DFT results

silanol-terminated SiO2 (α-cristobalite, (101) face) with 4.9 single ≡Si–OH sites per nm², C atom (in C3H7Cl3MoO; bonded to 3 H and C; one of 2 alike) of the adsorbed product of the step O-MoCl4* + iPrOH → O-MoCl3(OiPr)* + HCl (earlier: MoCl5 binds at O-H and loses Cl as HCl), coverage 0.61 × 10¹⁴ cm⁻²
functional: HSE06 ΔSCF on r2SCAN+rVV10 geometries
remark: not checked against measurements; the product may have lower forms
core-level C 1s binding-energy shift (relative to C bonded to 3 H and C in gaseous iPrOH): -0.11 eV

bare Ru(0001) slab, C atom (bonded to 3 F and C; C-F 1.33 to 1.37 Å, C-C 1.50 Å) of intact adsorbed hexafluoroacetylacetone (enol), coverage 0.99 × 10¹⁴ cm⁻²
functional: PBEsol ΔSCF on r2SCAN+rVV10 geometries
remark: not checked against measurements
core-level C 1s binding-energy shift (relative to C bonded to 3 F and C in gaseous Hhfac, 1.34, 1.34, 1.34 and 1.52 Å from its heavy neighbours, after adding the adsorbate-free surface's work function): -2.34 eV

0.25 ML O(fcc)/Ir(111)-(2×2), C atom (in CH3; bonded to 3 H, and to Ir of the surface; one of 2 alike) of reacted InMe3 (split into CH3In (on Ir) and 2 × CH3 (on Ir)), coverage 0.98 × 10¹⁴ cm⁻²
functional: r2SCAN ΔSCF on r2SCAN+rVV10 geometries
remark: not checked against measurements; other products may be lower
core-level C 1s binding-energy shift (relative to C bonded to 3 H and In in gaseous InMe3, after adding the adsorbate-free surface's work function): -0.86 eV
initial-state part of the C 1s shift (relative to C bonded to 3 H and In in gaseous InMe3, after adding the adsorbate-free surface's work function): 1.66 eV
final-state (screening) part of the C 1s shift (relative to C bonded to 3 H and In in gaseous InMe3, after adding the adsorbate-free surface's work function): -2.52 eV

H/Si(100)-(2×1) (1 ML, one H per dimer atom), C atom (in CO2; bonded to 2 O, and to Si of the surface) of reacted CO2 (inserted into a surface Si-Si bond), coverage 0.85 × 10¹⁴ cm⁻²
functional: HSE06 ΔSCF on r2SCAN+rVV10 geometries
remark: not checked against measurements; other products may be lower; less sure, as electrons probably drifted into a level that the hole pulls down
core-level C 1s binding-energy shift (relative to C bonded to 2 O in gaseous CO2): -5.57 eV

clean a-InGaZnO4 slab, C atom (bonded to H, 2 C and Pt; one of 3 alike) of intact adsorbed Pt(MeCp)Me3, coverage 0.86 × 10¹⁴ cm⁻²
functional: HSE06 ΔSCF on r2SCAN+rVV10 geometries
remark: not checked against measurements; one small patch, and a learned potential made the glass
core-level C 1s binding-energy shift (relative to C bonded to H, 2 C and Pt in gaseous Pt(MeCp)Me3, 1.42, 1.43 and 2.33 Å from its heavy neighbours): 0.78 eV

bare alpha-Al2O3 (0001), C atom (bonded to 2 C and N) of intact adsorbed aniline, coverage 0.73 × 10¹⁴ cm⁻²
functional: PBEsol ΔSCF on r2SCAN+rVV10 geometries
remark: not checked against measurements
core-level C 1s binding-energy shift (relative to C bonded to N and 2 C in gaseous aniline): 0.55 eV

pristine NiAl (110) facet, C atom (bonded to 3 H and C) of intact adsorbed EtCOOH, coverage 1.08 × 10¹⁴ cm⁻²
functional: r2SCAN ΔSCF on r2SCAN+rVV10 geometries
remark: not checked against measurements; the hole is probably overscreened in this small cell; a charge-transfer final state, so the main line may lie higher
core-level C 1s binding-energy shift (relative to C bonded to 3 H and C in gaseous EtCOOH, after adding the adsorbate-free surface's work function): 0.06 eV
final-state (screening) part of the C 1s shift (relative to C bonded to 3 H and C in gaseous EtCOOH, after adding the adsorbate-free surface's work function): -1.15 eV

bare RuAl(110), C atom (in CO; bonded to O, and to Ru of the surface) of reacted Co(CO)3(NO) (split into C2CoNO3 (on Al and Ru) and CO (on Ru)), coverage 1.00 per nm²
functional: PBEsol ΔSCF on r2SCAN+rVV10 geometries
remark: not checked against measurements; other products may be lower
core-level C 1s binding-energy shift (relative to C bonded to O and Co in gaseous Co(CO)3(NO), after adding the adsorbate-free surface's work function): -3.35 eV